{"formula": "the reaction cyclo[C(C(C)(CH3))CHCHC(CH3)CHCH]* + O* → cyclo[C(C(C)(CH3))CHCHC(CH2)CHCH]* + OH* on Ru(0001)", "xc": "RPBE//rev-vdW-DF2", "ΔE‡ from the separately adsorbed reactants [eV]": 1.71}
{"formula": "the gas-phase ion-pair formation e⁻ + TaCl3I → TaCl3⁺ + I⁻ + e⁻", "xc": "r2SCAN-D4//ωB97X-D3(BJ)", "remark": "not checked against measurements", "thermochemical threshold E_th(0 K) [eV]": 7.48}
{"formula": "gaseous TeOCl2", "case": "name: dichlorooxotellurium", "xc": "ωB97M-V//ωB97X-D3(BJ)", "adiabatic electron affinity EA_ad [eV]": 2.76}
{"formula": "wurtzite ZnO with 25% Mg on the cation sublattice, the Mg atoms filling neighboring basal planes in turn", "case": "fully relaxed Zn₃₆Mg₁₂O₄₈ supercell, single-domain", "xc": "DFT (PBEsol)", "remark": "not checked against measurements", "elastic constant C11 [GPa]": 201, "elastic constant C12 [GPa]": 118, "elastic constant C13 [GPa]": 103, "elastic constant C33 [GPa]": 195, "elastic constant C44 [GPa]": 39}